{"formula": "InSbTe₂", "sg": "No. 227", "xc": "PET-OMAD-S (machine-learned potential)", "Voigt–Reuss–Hill shear modulus [GPa]": 17.62, "polycrystalline Young's modulus (Hill) [GPa]": 45.23, "max. Γ phonon freq. (computed cell) [cm^-1]": 128.1, "energy relative to the R3̄m ordering [meV per atom]": 0.008, "Poisson's ratio ν_H in the Hill approximation": 0.284, "polycrystalline longitudinal sound velocity [km/s]": 2.955}